Simulation summary

1. NaAg₄F₅ [I4/m, tetragonal]: DFT (r2SCAN) ΔEf -1.51 eV/atom
2. LiLa₂SbO₆ [P2₁/c, monoclinic]: hybrid DFT (HSE06) ΔEf -2.70 eV/atom
3. Li₃MnF₅ [Cmc2₁, orthorhombic]: DFT-PBE ΔEf -2.71 eV/atom
4. BiNbO₄ [Cc, monoclinic]: DFT-PBE ΔEf -2.10 eV/atom